Computed values

When Fe5Al4Si in P4/mmm, #123 is calculated with DFT (r2SCAN), the zz component of the Si electric-field-gradient tensor in its principal axis system is -1.01 ×10²¹ V/m² and the asymmetry parameter of the electric field gradient at Si is 0.00.